SrRuRhP2 (I-4m2) by DFT (PBEsol) → phonon-limited resistivity at 300 K 33.7 μΩ cm
Y2PtO2 (I4/mmm, tetragonal) by DFT (PBEsol) (remark: without LO-TO splitting) → highest zone-center phonon 571 cm⁻¹